First-principles data

Ca<sub>2</sub>YSbO<sub>6</sub> (space group R-3) / r²SCAN / elastic stiffness C11: 274 GPa / elastic stiffness C12: 111 GPa / elastic stiffness C13: 77.8 GPa / elastic stiffness C33: 215 GPa / elastic stiffness C44: 73.6 GPa / elastic stiffness C14: -13.3 GPa